Computed values

[r2SCAN+U] NiMn₁₂Cl₂₀F₆ (P3̄): formation energy per atom = -1.86 eV atom⁻¹
[r2SCAN meta-GGA] Li₅Ga₂Al₃O₁₀ (C2/m): formation energy per atom = -2.64 eV atom⁻¹
[r2SCAN+rVV10] LuHfN₂Cl (P3m1): formation energy per atom = -2.14 eV atom⁻¹
[r2SCAN+D4] N₂S₃O·H₂O (P1): formation energy per atom = -0.26 eV atom⁻¹
[HSEsol] Na₂SrAs₂ (I4/mmm): formation energy per atom = -0.70 eV atom⁻¹
[r2SCAN meta-GGA] ScZrTaB₆ (Amm2): formation energy per atom = -0.96 eV atom⁻¹
[r2SCAN+rVV10] CaEu₂H₆ (I4/mmm): formation energy per atom = -0.67 eV atom⁻¹
[r2SCAN+rVV10] LiH₆AsO₆ (Pc): formation energy per atom = -1.33 eV atom⁻¹
[HSEsol] Zn3PI2Br (Pm): formation energy per atom = -0.62 eV atom⁻¹
[r2SCAN meta-GGA] K₃Bi₂O₂F₅ (Cmcm), no spin: formation energy per atom = -2.42 eV atom⁻¹
[r2SCAN+rVV10] Cs₂Pb₂S₃ (R3̄m): formation energy per atom = -0.86 eV atom⁻¹
[rev-vdW-DF2] Tl₃Hf₂Br₉ (P6₃/m): formation energy per atom = -1.12 eV atom⁻¹
[r2SCAN+rVV10] K₃AuO₂ (Ibam): formation energy per atom = -1.14 eV atom⁻¹
[r2SCAN+U+rVV10] GaVMo₂O₆ (R3): formation energy per atom = -2.13 eV atom⁻¹
[DFT (PBE)] Cs₂MgSiO₄ (Cmc2₁): formation energy per atom = -2.38 eV atom⁻¹
[r2SCAN meta-GGA] CoRuP (F-43m): formation energy per atom = -0.40 eV atom⁻¹
[r2SCAN meta-GGA] ReMn (Pm3̄m): formation energy per atom = 0.08 eV atom⁻¹
[HSE06 hybrid DFT] Li₃SbS₄ (P4̄3m): formation energy per atom = -0.88 eV atom⁻¹
[r2SCAN meta-GGA] Cs2LiSiS4 (C2/m): formation energy per atom = -1.25 eV atom⁻¹
[r2SCAN meta-GGA] Li₇Si₂B₃O₁₂ (P4̄): formation energy per atom = -2.61 eV atom⁻¹
[r2SCAN+rVV10] Cs₃Ag₄Te₆ (P4/mmm), no spin: formation energy per atom = -0.57 eV atom⁻¹
[r2SCAN+U] CoBrCl (Pmn21): formation energy per atom = -0.82 eV atom⁻¹
[r2SCAN meta-GGA] SrAl₂S₄ (Cccm): formation energy per atom = -1.69 eV atom⁻¹
[r2SCAN+rVV10] ZrBrCl (Pnma), no spin: formation energy per atom = -1.73 eV atom⁻¹